Computed values

Compound & Space group & Case & Method & Total magnetic moment per atom [μ_B/atom] \\
\hline
antiperovskite Co3InN & - & constrained to the Co3CdN lattice & GGA-PBEsol & 0.5 \\
Fe3Mn6GeSi2 & P-3m1 & - & LAK & 2.0 \\
Sr2CdCr2O7 & C2/c & - & r²SCAN & 0.3 \\
MgCu5O6 & Cm & - & GGA-PBE & 0.1 \\